Calculations on Ge2RhSe2Te2 in C2/m with r2SCAN+rVV10 yield an electronic density of states near the Fermi level (within about 0.2 eV) of 0.345 states/eV per atom.
Calculations on Ni1 Rh1 Ti5 V1 in Pmm2 with PBEsol yield an electronic density of states near the Fermi level (within about 0.2 eV) of 1.180 states/eV per atom.
Calculations on As1 Bi1 Ga1 La1 in C2221 (at 2 GPa) with PBEsol yield an electronic density of states near the Fermi level (within about 0.2 eV) of 0.090 states/eV per atom.
With PBEsol, we obtain for As1 Sc1 Te1 in P4/nmm an electronic density of states near the Fermi level (within about 0.2 eV) of 0.371 states/eV per atom, an arithmetic mean of the Voigt and Reuss shear moduli of 42.54 GPa, a VRH Young's modulus of 108.4 GPa, an elastic stiffness c11 of 142.2 GPa, an elastic stiffness c12 of 73.93 GPa and an elastic stiffness c13 of 43.91 GPa.
Calculations on Ag1 Dy1 La2 in I4/mmm with HSE12 yield an electronic density of states near the Fermi level (within about 0.2 eV) of 0.830 states/eV per atom, a spin polarization around the Fermi energy of 5.54 % and a maximum local spin moment of 5.187 μB.
Calculations on Au5Zn4Ge in P4/mmm (at 16 GPa) with r2SCAN yield an electronic density of states near the Fermi level (within about 0.2 eV) of 0.209 states/eV per atom.
With PBEsol, we obtain for rock-salt LuBi in Fm-3m (-0.5% uniaxial strain along [001]) an electronic density of states near the Fermi level (within about 0.2 eV) of 0.153 states/eV per atom, a ⟨vF⟩ of 7.673 10⁵ m/s, a strain energy of 0.401 meV atom⁻¹ and a σ (uniaxial, tension positive) of -0.768 GPa.
Calculations on Ge2 Li1 in R-3m (+3% axial strain along [0001] at fixed cross-section) with SCAN+rVV10 yield an electronic density of states near the Fermi level (within about 0.2 eV) of 0.350 states/eV per atom and a ⟨vF⟩ of 6.850 10⁵ m/s.
Calculations on V3Co in P63/mmc with LDA yield an electronic density of states near the Fermi level (within about 0.2 eV) of 1.365 states/eV per atom.
Calculations on Ca2 Cl2 Co1 O2 in I4/mmm with r2SCAN+rVV10 yield an electronic density of states near the Fermi level (within about 0.2 eV) of 0.098 states/eV per atom, a spin polarization around the Fermi energy of -36.28 % and a maximum local spin moment of 2.349 μB.
With r2SCAN+SOC, we obtain for Ca1 Pd1 Sb1 in P63/mmc an electronic density of states near the Fermi level (within about 0.2 eV) of 0.852 states/eV per atom.
Calculations on PdAg2CuSn2 in Immm with PBEsol yield an electronic density of states near the Fermi level (within about 0.2 eV) of 0.364 states/eV per atom.